Simulation summary

## O vacancy near the amorphous HfO2/amorphous Al2O3 interface, layer: amorphous Al2O3, distance from interface 1: 5.0 Å, bonded atoms: 3 Al
r²SCAN results
remark: one site in one model; shallow levels aren't counted; includes a wider rearrangement of the stack; a lower state of another sort isn't counted; a lower structure may be missing
q(E_F = E_VBM), a-HfO2: 2 e
equilibrium charge state at E_F = E_C in a-HfO2: 0.00 e

## polar orthorhombic HfO2 (Pca21), aluminum–vacancy defect pair (Al_Hf–V_O), charge 0, spin 1/2, on the O site with 4 Hf at a mean 2.18 Å, about C1 symmetry, nucleus: Hf with 6 O at 2.03 to 2.21 Å, with the most spin
DD-PBE0 on HSE06 geometries results
remark: the electron may be partly the host's own
atomic spin population (Voronoi partitioning): 0.284 electrons

## a-InGaZnO (In:Ga:Zn = 2:3:1), Zn atom (bonded to 4 O; 3.23 Å from the defect) at an O vacancy with one H 2.6 Å away (charge -1; as H on metal; the missing O was bonded to 3 In; the metals nearest to the vacant site are In at 1.5 Å, In at 2.0 Å, In at 2.3 Å, Ga at 3.1 Å and Zn at 3.2 Å)
r²SCAN results
remark: not checked against measurements; a learned potential made the glass; metals trap two of the electrons, and in HSE06 such forms are almost never as stable as charge +1; without the cell's charged background, about 0.2 eV higher per unit of positive charge; with the core hole its sign may differ
Zn 1s binding energy shift without final-state effects, relative to the Zn average in the defect-free film: 0.24 eV
initial-state Zn 1s core-level binding energy shift relative to the same atom in the defect-free structure: 0.03 eV

## bare bixbyite Y2O3(111), Cl atom (bonded to 3 Y of the surface) of reacted HfCl4 (split into Cl3Hf (on O and Y) and Cl (on Y)), coverage 0.52 per nm²
r2SCAN ΔSCF on r2SCAN+rVV10 geometries results
remark: not checked against measurements; other products may be lower
E_B(Cl 2p3/2) − E_B(Cl 2p3/2, Cl bonded to Hf in HfCl4 gas): -3.02 eV
ΔBE_initial(Cl 2p3/2) vs. Cl bonded to Hf in HfCl4(g): -1.95 eV
final-state term of ΔBE(Cl 2p3/2) vs. gas-phase HfCl4 (reference Cl bonded to Hf): -1.07 eV

## Ir(111) surface with a 1/4 ML (2×2) oxygen overlayer in fcc hollow sites, Cl atom (bonded to Ir of the surface) of reacted NbCl5 (split into Cl4Nb (on Ir and O) and Cl (on Ir)), adsorbate coverage of 0.98 per nm²
PBEsol ΔSCF on r2SCAN+rVV10 geometries results
remark: not checked against measurements; other products may be lower
ΔE_B(Cl 2p3/2) + Φ(adsorbate-free surface), relative to the average over 5 Cl bonded to Nb in gaseous NbCl5: -3.14 eV

## Ni(111) without adsorbates, recoil ejection of Ni from the surface, outward kick perpendicular to the surface on the top-layer Ni that is the highest atom, 9 Ni-Ni surface bonds, 0.62 nm² supercell at 0 K
r2SCAN molecular dynamics results
remark: this method missed its lab check on differences between elements' cohesive energies
energy threshold for recoil-induced ejection (E_thr): 6.20 eV
E_th(recoil)/E_removal(frozen atoms): 1.05

## Al3Ir intermetallic (P63/mmc), iridium vacancy
PBEsol + transition-state theory with r2SCAN vibrations results
remark: the same calculation in r2SCAN missed its lab check on diffusion in compounds; a lower path may exist; may depend on the cell's size; may not be converged with the cell's size; the crystal distorts easily, so it may depend on the cell
log10 of the defect diffusivity in the basal plane in cm²/s at 300 °C: -26.6

## amorphous In-Zn oxide (In:Zn = 1:2), Zn atom (bonded to 4 O at 1.93 to 2.03 Å), defect-free, quenched sample 6
r²SCAN results
remark: such values missed their lab check; a learned potential made the glass
⁶⁷Zn quadrupolar coupling constant C_Q: 17.4 MHz
EFG asymmetry parameter η: 0.84

## melt-quenched amorphous InGaZnO4 (quench rate 270 K/ps), O atom (bonded to 1 In, 1 Ga and 1 Zn; 3.89 Å from the defect) at an O vacancy with one H 2.3 Å away (charge -1; as H on metal; the missing O was bonded to 2 In and 2 Zn; the metals nearest to the vacant site are Zn at 1.6 Å, In at 1.8 Å, Zn at 1.9 Å, In at 2.3 Å and Ga at 3.4 Å)
r²SCAN results
remark: such values missed their lab check; a learned potential made the glass; it may ionize in a larger cell; metals trap two of the electrons, and in HSE06 such forms are almost never as stable as charge +1; the sign means little, as η is near 1
C_Q (e²qQ/h) of ¹⁷O: -4.89 MHz
EFG asymmetry parameter η: 0.95

## adsorbate-free AlN(10-10), ordered monolayer of the phosphonic acid C7H9O3P (R-PO(OH)2 → RPO3H* + H*, R = benzyl, H* on a surface anion), grafting density 4.32 molecules/nm², 2 per simulation cell
rev-vdW-DF2 results
remark: this kind of calculation missed its lab check; such changes were mostly too negative; protons moved, so the layer isn't quite the equation's product; the molecules pull a cation off the surface, and may etch it
vacuum level shift ΔE_vac on coating, excluding band bending: 0.19 eV

## the aqueous cleavage of the Hf-N bond of Hf(NH2)3-NHHf(NH2)3 (a cluster model of a nitrogen-rich nitride of Hf) by H2O2 (keeping its O-O bond), 3 further explicit waters, etchant at 1 mol/L, a path on which the metal first binds the new group
r2SCAN-D4/SMD//B3LYP-D4 results
remark: this method missed its lab check; in ωB97M-V/SMD it lies below a neighboring minimum, so is no barrier from that side; includes the metal's uptake of water; the metal may hold too few waters; forms with a further bridge, which can be much lower, were left out
G_rel of the 1st TS (forming Hf–O bond, 25 °C, zero at separated reactants): -349.6 kJ/mol

## VN (P-6m2), Bi on V's site, rich limits set by the pure elements or spontaneous vacancies, ignoring other compounds
RPBE on r2SCAN geometries results
remark: not checked against measurements
solution energy of Bi under V-rich conditions, relative to bulk Bi: 9.17 eV
solution energy of Bi under N-rich conditions, relative to bulk Bi: 7.23 eV

## the aqueous conversion of [Ge(C4H4O5)(OH)3]⁻ (trigonal bipyramidal, singlet, ligand bound by 1 alcohol O and 1 carboxyl O, protonated at carboxyl O) to [Ge(C4H3O5)(OH)2]⁻ (square pyramidal, singlet, ligand bound by 1 alcohol O and 2 carboxyl O), balanced by liquid water; ligand, in any protonation state: L-malate
ωB97M-V/SMD//B3LYP-D4 with no outer waters results
remark: not checked against measurements
ΔG°(25 °C): 15.0 kJ/mol

## Si2CN4 (Aea2), Er on C's site
HSE06 results
remark: the host's gap may be too narrow; the carriers may be the host's own; not checked against measurements; 4f levels left out
(0/−) thermodynamic transition level above the valence band edge: 2.54 eV
(0/−) thermodynamic transition level below the conduction band edge: 3.24 eV

## cubic GaP, ruthenium at the gallium position, charge -1, spin 1, about C3v symmetry, nucleus: P with 4 Ga at 2.36 to 2.38 Å, 5.98 Å from the atom with the most spin, mean of 3 alike
DD-PBE0 on HSE06 geometries results
remark: the ground state is unsure; the isotropic part lacks core polarization
³¹P Fermi contact hyperfine constant: 15.3 MHz
axial hyperfine parameter b of phosphorus-31 (with A∥ = a + 2b): 1.24 MHz

## W(110) with 3.5 × 10¹⁴ F atoms/cm² adsorbed onto its 0.5 ML (2×1) phase of threefold-hollow O, reaction HF(g) → F(surface) + 1/2 H2(g), cell area 1.13 nm²
r2SCAN+rVV10 results
remark: this method missed its lab check
mean ΔE_rxn from zero up to this coverage: -1.27 eV

## CH3CH(CH3)OH on Mo(110) with 8.0 preadsorbed Cl atoms per nm², A = 1.12 nm²
r2SCAN+rVV10//rev-vdW-DF2 results
remark: the same calculation in rev-vdW-DF2 missed its lab check on clean surfaces; the layer rearranges into a higher form than its reference, and a lower one may exist
surface binding energy of the adsorbate, E_b (negative if bound): -0.49 eV
weakening of adsorption relative to the clean surface (positive if weaker): 0.71 eV

## α-Al2O3, arsenic at the aluminum position, M_tot = 0 μ_B at q = +2, M_tot = 1 μ_B at q = +1
HSE06 results
remark: one charge is never the lowest (negative U)
(2+/+) thermodynamic transition level above the valence band edge: 4.00 eV
(2+/+) thermodynamic transition level below the conduction band edge: 4.11 eV

## the reaction HiPr-amd* → iPr-amd* + H* on Al-terminated NiAl(100), HiPr-amd: N,N'-diisopropylacetamidine, iPr-amd: N,N'-diisopropylacetamidinate
rev-vdW-DF2 results
remark: not checked against measurements
ΔE of reaction with adsorbates at infinite separation: -0.49 eV

## the reaction CHC(O)CHCC* + O* → CCCHC(C)O* + OH* on Rh(100)
RPBE//rev-vdW-DF2 results
remark: not checked against measurements
ΔE of reaction with adsorbates at infinite separation: -0.32 eV

## the transition state of the gas-phase oxidative addition WCp2 + H2S → WHCp2(SH), triplet path
ωB97X-D3(BJ) results
abs(ν_imag): 624 cm^-1
Hirshfeld charge of the first reactant fragment: 0.24 e
net spin population on the first reactant fragment: 1.45

## a-InGaO (In:Ga = 1:1), In atom (bonded to 5 O; 3.57 Å from the defect) at an O vacancy holding one H (charge +1; as H on metal; the missing O was bonded to 1 In and 2 Ga; nearest metals Ga at 1.9 Å, In at 2.3 Å, Ga at 2.8 Å, In at 3.5 Å and In at 3.6 Å)
r²SCAN results
remark: not checked against measurements; a learned potential made the glass; without the cell's charged background, about 0.2 eV higher per unit of positive charge; with the core hole its sign may differ
In 1s binding energy shift without final-state effects, relative to the In average in the defect-free film: -0.09 eV
initial-state In 1s core-level binding energy shift relative to the same atom in the defect-free structure: -0.07 eV

## a parallel bilayer of MgCl2 on GaS in AbbA CaB stacking, sites lettered from the bottom, anions in capitals, strained to a common lattice
rev-vdW-DF2 results
remark: not checked against measurements
VB edge position relative to E_vac on the upper side: -6.296 eV
energy of the conduction band bottom with the top-side vacuum level set to zero: -3.908 eV

## Pd2Si (P-62m), interstitial Sn
optB86b-vdW on r2SCAN geometries results
remark: not checked against measurements; a lower, disordered structure isn't counted
E_sol(Sn) vs. bulk Sn: 0.70 eV